First-principles data

Calculations on K_{Sr} (12-fold site) in Mg5Sr2Si3 (Cmm2) (1 in 6) with DFT (r2SCAN) yield an average DOS within approximately ±0.4 eV of the Fermi level of 0.262 states/eV per atom.

With DFT (r2SCAN), we obtain for Cu5Mg (F-43m) an average DOS within approximately ±0.4 eV of the Fermi level of 0.320 states/eV per atom.

With DFT (PBEsol), we obtain for Co7Pt (Fm-3m) an average DOS within approximately ±0.4 eV of the Fermi level of 1.142 states/eV per atom, a near-E_F spin polarization of -61.60 % and a largest atomic spin magnetic moment of 1.804 μ_B.

With r2SCAN+SOC, we obtain for W_{Nb} (site 2 of 2) in VNb3Ta2N6 (P-6m2) (1 in 12) an average DOS within approximately ±0.4 eV of the Fermi level of 0.225 states/eV per atom.